Compound  System  Functional  Remark  Result
amorphous InGaZnO_x (In/Ga/Zn molar ratio 2/2/1)  O atom (bonded to 3 In; to 4 In without the defect; 3.84 Å from the defect) at interstitial H (charge +1; as a hydroxyl; nearest metals Ga at 2.4 Å, Zn at 2.5 Å, Ga at 2.5 Å, Ga at 2.8 Å and In at 2.9 Å)  DFT-r2SCAN  not checked against measurements; a learned potential made the glass; includes a lasting rearrangement of the glass; without the cell's charged background, about 0.2 eV higher per unit of positive charge; with the core hole its sign may differ  O 1s BE shift (initial state only) vs. mean O BE of the defect-free film -0.30 eV; defect-induced initial-state shift in the O 1s binding energy of the same atom -0.06 eV
amorphous InGaZnO_x (In/Ga/Zn molar ratio 5/1/3)  O atom (bonded to 2 In and 2 Zn; 3.85 Å from the defect) at interstitial H (charge -1; as a hydroxyl; nearest metals Ga at 2.4 Å, In at 2.4 Å, In at 2.7 Å, Ga at 2.9 Å and In at 2.9 Å)  DFT-r2SCAN  not checked against measurements; a learned potential made the glass; the structure isn't a minimum in HSE06; metals trap two of the electrons, and in HSE06 such forms are almost never as stable as charge +1; includes a lasting rearrangement of the glass; without the cell's charged background, about 0.2 eV higher per unit of positive charge; with the core hole its sign may differ  O 1s BE shift (initial state only) vs. mean O BE of the defect-free film -0.35 eV; defect-induced initial-state shift in the O 1s binding energy of the same atom -0.17 eV
amorphous InGaZnO_x (In/Ga/Zn molar ratio 3/2/1)  O atom (bonded to 3 In; to 3 In and 1 Ga without the defect; 3.63 Å from the defect) at an O vacancy (charge +2; the missing O was bonded to 2 In and 1 Ga; nearest metals In at 2.2 Å, Ga at 2.3 Å, In at 2.6 Å, In at 3.0 Å and Ga at 3.4 Å)  DFT-r2SCAN  not checked against measurements; a learned potential made the glass; without the cell's charged background, about 0.2 eV higher per unit of positive charge; with the core hole its sign may differ  O 1s BE shift (initial state only) vs. mean O BE of the defect-free film -0.52 eV; defect-induced initial-state shift in the O 1s binding energy of the same atom -0.21 eV
amorphous Ga-Zn oxide (Ga:Zn = 1:2)  O atom (bonded to 3 Zn; 2.86 Å from the defect) at interstitial H (charge -1; as H on metal; nearest metals Zn at 1.7 Å, Zn at 1.7 Å, Zn at 2.8 Å, Ga at 2.8 Å and Zn at 3.1 Å)  DFT-r2SCAN  not checked against measurements; a learned potential made the glass; usually not the lowest form at this charge; without the cell's charged background, about 0.2 eV higher per unit of positive charge; with the core hole its sign may differ  O 1s BE shift (initial state only) vs. mean O BE of the defect-free film -0.72 eV; defect-induced initial-state shift in the O 1s binding energy of the same atom -0.19 eV
amorphous InGaZnO_x (In/Ga/Zn molar ratio 1/1/2)  O atom (bonded to 1 In and 2 Zn; 3.11 Å from the defect) at an O vacancy holding one H (charge +1; as H on metal; the missing O was bonded to 1 In and 3 Zn; nearest metals Zn at 1.8 Å, In at 2.1 Å, Zn at 2.3 Å, Zn at 2.5 Å and Zn at 3.6 Å)  DFT-r2SCAN  not checked against measurements; a learned potential made the glass; without the cell's charged background, about 0.2 eV higher per unit of positive charge; with the core hole its sign may differ  O 1s BE shift (initial state only) vs. mean O BE of the defect-free film -0.55 eV; defect-induced initial-state shift in the O 1s binding energy of the same atom 0.10 eV
amorphous-phase Ga₂O₃  O atom (bonded to 3 Ga; 2.57 Å from the defect) at interstitial H (charge -1; as H on metal; nearest metals Ga at 1.5 Å, Ga at 2.7 Å, Ga at 2.9 Å, Ga at 3.1 Å and Ga at 3.4 Å)  DFT-r2SCAN  not checked against measurements; a learned potential made the glass; usually not the lowest form at this charge; without the cell's charged background, about 0.2 eV higher per unit of positive charge; with the core hole its sign may differ  O 1s BE shift (initial state only) vs. mean O BE of the defect-free film -0.22 eV; defect-induced initial-state shift in the O 1s binding energy of the same atom -0.03 eV
amorphous In-Ga-Zn oxide (In:Ga:Zn = 2:1:2)  O atom (bonded to 2 In, 1 Ga and 1 Zn; 3.68 Å from the defect) at interstitial H (charge +1; as a hydroxyl; nearest metals Ga at 2.3 Å, Ga at 2.5 Å, Zn at 2.7 Å, Ga at 3.3 Å and In at 3.3 Å)  DFT-r2SCAN  not checked against measurements; a learned potential made the glass; includes a lasting rearrangement of the glass; without the cell's charged background, about 0.2 eV higher per unit of positive charge; with the core hole its sign may differ  O 1s BE shift (initial state only) vs. mean O BE of the defect-free film 0.12 eV; defect-induced initial-state shift in the O 1s binding energy of the same atom 0.00 eV
amorphous InGaZnO_x (In/Ga/Zn molar ratio 1/3/6)  O atom (bonded to 2 In and 2 Zn; 3.94 Å from the defect) at an O vacancy (charge 0; the missing O was bonded to 1 In and 2 Zn; nearest metals Zn at 1.6 Å, Zn at 1.7 Å, In at 1.9 Å, Zn at 3.0 Å and Zn at 3.0 Å)  DFT-r2SCAN  not checked against measurements; a learned potential made the glass; with the core hole its sign may differ  O 1s BE shift (initial state only) vs. mean O BE of the defect-free film -0.19 eV; defect-induced initial-state shift in the O 1s binding energy of the same atom -0.12 eV
InGaZnO₄ (amorphous, quench rate = 3 K/ps)  O atom (bonded to 2 In, 1 Ga and 1 Zn; to 1 In, 1 Ga and 1 Zn without the defect; 3.27 Å from the defect) at interstitial H (charge +1; as a hydroxyl; nearest metals Zn at 2.4 Å, In at 2.7 Å, Zn at 2.9 Å, Ga at 3.0 Å and Zn at 3.0 Å)  DFT-r2SCAN  not checked against measurements; a learned potential made the glass; includes a lasting rearrangement of the glass; without the cell's charged background, about 0.2 eV higher per unit of positive charge; with the core hole its sign may differ  O 1s BE shift (initial state only) vs. mean O BE of the defect-free film 0.43 eV; defect-induced initial-state shift in the O 1s binding energy of the same atom 0.28 eV
amorphous Ga-Zn oxide (Ga:Zn = 1:1)  O atom (bonded to 1 Ga and 2 Zn; 2.70 Å from the defect) at an O vacancy (charge 0; the missing O was bonded to 1 Ga and 2 Zn; nearest metals Ga at 1.4 Å, Zn at 1.6 Å, Zn at 2.2 Å, Ga at 3.1 Å and Ga at 3.5 Å)  DFT-r2SCAN  not checked against measurements; a learned potential made the glass; with the core hole its sign may differ  O 1s BE shift (initial state only) vs. mean O BE of the defect-free film 0.23 eV; defect-induced initial-state shift in the O 1s binding energy of the same atom 0.30 eV
amorphous In-Ga oxide (In:Ga = 3:1)  O atom (neighbours Ga at 1.83 Å (which has 4 O), In at 2.12 Å (5 O), In at 2.14 Å (6 O); 3.62 Å from the defect) at an O vacancy (charge 0; the missing O was bonded to 2 In and 1 Ga; nearest metals Ga at 1.6 Å, In at 2.0 Å, In at 2.6 Å, In at 2.9 Å and In at 3.7 Å)  DFT-r2SCAN  not checked against measurements; a learned potential made the glass; with the core hole its sign may differ  O 1s BE shift (initial state only) vs. mean O BE of the defect-free film -0.12 eV; defect-induced initial-state shift in the O 1s binding energy of the same atom -0.54 eV
amorphous In-Ga-Zn oxide (In:Ga:Zn = 4:2:3)  O atom (bonded to 2 In and 2 Zn; 3.59 Å from the defect) at an O vacancy holding two H (charge +2; as one H on metal and a hydroxyl; the missing O was bonded to 3 In; nearest metals In at 2.1 Å, In at 2.5 Å, Zn at 2.8 Å, In at 2.9 Å and Zn at 3.4 Å)  DFT-r2SCAN  not checked against measurements; a learned potential made the glass; without the cell's charged background, about 0.2 eV higher per unit of positive charge; with the core hole its sign may differ  O 1s BE shift (initial state only) vs. mean O BE of the defect-free film 0.06 eV; defect-induced initial-state shift in the O 1s binding energy of the same atom 0.12 eV
a-GaZnO (Ga:Zn = 1:5)  O vacancy holding one H (charge -1; with two electrons trapped on metals)  DFT-r2SCAN  not checked against measurements; a learned potential made the glass; without the cell's charged background, about 0.2 eV higher per unit of positive charge; with the core hole its sign may differ; some sites may ionize in a larger cell; most sites are probably less stable than at charge +1  initial-state O 1s BE shift (avg. over O within 4 Å of the defect vs. same atoms without it, avg. of 6 sites) -0.10 eV; initial-state O 1s core-electron binding energy shift (ΔCEBE) from the same atoms in the defect-free host, averaged over O within 4 Å of the defect, minimum of 6 sites sampled -0.33 eV; initial-state O 1s ⟨EB(with defect) − EB(without defect)⟩ over the same O atoms within 4 Å of the defect (maximum of 6 sites) 0.10 eV
Hf0.5Zr0.5O2/SiO2 on Si(001)  model's only O atom bonded to two Si and one Zr in the amorphous SiO2 on the channel's lower face in a stack  PBEsol on HSE06 geometries  atoms' shifts narrowly missed their lab check; one small model of the interface; includes this model's interface dipole  initial-state O 1s binding-energy shift (relative to the mean line inside the amorphous SiO2 on the channel's upper face) 0.89 eV
amorphous In-Ga-Zn oxide (In:Ga:Zn = 3:1:1)  O atom (bonded to 1 In, 1 Ga and 1 Zn; 2.22 Å from the defect) at interstitial H (charge +1; as a hydroxyl; nearest metals Zn at 2.5 Å, In at 2.7 Å, Zn at 2.7 Å, In at 2.8 Å and Zn at 2.8 Å)  DFT-r2SCAN  not checked against measurements; a learned potential made the glass; without the cell's charged background, about 0.2 eV higher per unit of positive charge; with the core hole its sign may differ  O 1s BE shift (initial state only) vs. mean O BE of the defect-free film 0.08 eV; defect-induced initial-state shift in the O 1s binding energy of the same atom 0.13 eV
a-InZnO (In:Zn = 1:1)  O atom (bonded to 1 In and 3 Zn; 3.18 Å from the defect) at an O vacancy (charge +2; the missing O was bonded to 1 In and 3 Zn; nearest metals Zn at 1.9 Å, In at 2.1 Å, Zn at 2.2 Å, Zn at 3.1 Å and Zn at 3.2 Å)  DFT-r2SCAN  not checked against measurements; a learned potential made the glass; without the cell's charged background, about 0.2 eV higher per unit of positive charge; with the core hole its sign may differ  O 1s BE shift (initial state only) vs. mean O BE of the defect-free film -0.04 eV; defect-induced initial-state shift in the O 1s binding energy of the same atom -0.05 eV
amorphous InGaZnO_x (In/Ga/Zn molar ratio 1/3/2)  O atom (bonded to 2 Ga and 1 Zn; 3.64 Å from the defect) at interstitial H (charge +1; as a hydroxyl; nearest metals Zn at 2.4 Å, Ga at 2.4 Å, In at 2.7 Å, Zn at 3.1 Å and In at 3.1 Å)  DFT-r2SCAN  not checked against measurements; a learned potential made the glass; without the cell's charged background, about 0.2 eV higher per unit of positive charge; with the core hole its sign may differ  O 1s BE shift (initial state only) vs. mean O BE of the defect-free film -0.01 eV; defect-induced initial-state shift in the O 1s binding energy of the same atom 0.07 eV
amorphous In-Ga-Zn oxide (In:Ga:Zn = 4:1:1)  O atom (bonded to 3 In; 3.75 Å from the defect) at an O vacancy (charge +2; the missing O was bonded to 2 In and 2 Zn; nearest metals In at 2.0 Å, Zn at 2.4 Å, In at 2.7 Å, Zn at 2.8 Å and In at 3.4 Å)  DFT-r2SCAN  not checked against measurements; a learned potential made the glass; includes a lasting rearrangement of the glass; without the cell's charged background, about 0.2 eV higher per unit of positive charge; with the core hole its sign may differ  O 1s BE shift (initial state only) vs. mean O BE of the defect-free film 0.21 eV; defect-induced initial-state shift in the O 1s binding energy of the same atom -0.02 eV
amorphous-phase In₂O₃  O atom (bonded to 4 In; 3.99 Å from the defect) at an O vacancy (charge 0; the missing O was bonded to 3 In; nearest metals In at 1.5 Å, In at 1.8 Å, In at 3.0 Å, In at 3.6 Å and In at 3.7 Å)  DFT-r2SCAN  not checked against measurements; a learned potential made the glass; with the core hole its sign may differ  O 1s BE shift (initial state only) vs. mean O BE of the defect-free film 0.10 eV; defect-induced initial-state shift in the O 1s binding energy of the same atom -0.18 eV
amorphous InGaZnO_x (In/Ga/Zn molar ratio 2/1/3)  O atom (of a hydroxyl; neighbours Zn at 2.03 Å (which has 4 O), In at 2.16 Å (5 O), In at 2.41 Å (6 O); H at 1.019 Å; 1.02 Å from the defect) at interstitial H (charge +1; as a hydroxyl; nearest metals Zn at 2.4 Å, Zn at 2.4 Å, In at 2.7 Å, In at 2.8 Å and In at 2.8 Å)  DFT-r2SCAN  not checked against measurements; a learned potential made the glass; without the cell's charged background, about 0.2 eV higher per unit of positive charge; with the core hole its sign may differ  O 1s BE shift (initial state only) vs. mean O BE of the defect-free film 0.40 eV; defect-induced initial-state shift in the O 1s binding energy of the same atom 0.85 eV
a-InZnO (In:Zn = 1:3)  O atom (bonded to 2 In and 2 Zn; 1.91 Å from the defect) at an O vacancy (charge +2; the missing O was bonded to 3 In and 1 Zn; nearest metals Zn at 1.7 Å, In at 2.6 Å, In at 2.7 Å, In at 2.8 Å and Zn at 3.2 Å)  DFT-r2SCAN  not checked against measurements; a learned potential made the glass; includes a lasting rearrangement of the glass; without the cell's charged background, about 0.2 eV higher per unit of positive charge; with the core hole its sign may differ  O 1s BE shift (initial state only) vs. mean O BE of the defect-free film 0.44 eV; defect-induced initial-state shift in the O 1s binding energy of the same atom 0.41 eV
a-InGaO (In:Ga = 2:1)  O atom (bonded to 2 In and 1 Ga; 3.57 Å from the defect) at interstitial H (charge +1; as a hydroxyl; nearest metals Ga at 2.4 Å, In at 2.4 Å, Ga at 2.6 Å, Ga at 2.6 Å and In at 2.8 Å)  DFT-r2SCAN  not checked against measurements; a learned potential made the glass; includes a lasting rearrangement of the glass; without the cell's charged background, about 0.2 eV higher per unit of positive charge; with the core hole its sign may differ  O 1s BE shift (initial state only) vs. mean O BE of the defect-free film -0.31 eV; defect-induced initial-state shift in the O 1s binding energy of the same atom 0.07 eV
a-InGaO (In:Ga = 1:2)  O atom (bonded to 3 In and 1 Ga; 3.40 Å from the defect) at interstitial H (charge +1; as a hydroxyl; nearest metals Ga at 2.3 Å, In at 2.5 Å, Ga at 2.7 Å, Ga at 2.8 Å and In at 3.1 Å)  DFT-r2SCAN  not checked against measurements; a learned potential made the glass; without the cell's charged background, about 0.2 eV higher per unit of positive charge; with the core hole its sign may differ  O 1s BE shift (initial state only) vs. mean O BE of the defect-free film -0.08 eV; defect-induced initial-state shift in the O 1s binding energy of the same atom 0.22 eV
amorphous InGaZnO_x (In/Ga/Zn molar ratio 1/1/4)  O atom (bonded to 1 Ga and 2 Zn; 3.70 Å from the defect) at an O vacancy (charge 0; the missing O was bonded to 1 Ga and 2 Zn; nearest metals Zn at 1.5 Å, Ga at 1.6 Å, Zn at 1.8 Å, Zn at 3.4 Å and In at 3.6 Å)  DFT-r2SCAN  not checked against measurements; a learned potential made the glass; with the core hole its sign may differ  O 1s BE shift (initial state only) vs. mean O BE of the defect-free film -0.36 eV; defect-induced initial-state shift in the O 1s binding energy of the same atom 0.01 eV